Simulation summary

crystal & space group & system & theory & result \\
\hline
In$_9$Ni$_4$Y$_{11}$ (110) surface & Cmmm & - & r2SCAN meta-GGA & work function 3.35 eV \\
CrB-type nickel monoboride & - & - & r²SCAN+rVV10 & net magnetic moment 0.00 μB/atom \\
RuNi$_2$La$_4$ (101) surface & I$\bar{4}$2d & spin polarisation off & r2SCAN meta-GGA & surface energy 0.72 J/m2 \\
Ni$_5$MgAs$_2$ (121) surface & Immm & slab: large & RPBE & adsorption energy of S by RPBE -1.55 eV \\